First-principles data

Q: What does GGA-PBEsol give for AgInSn (space group Pmc21)?
A: The resistivity ρ at 300 K is 21.4 μΩ cm.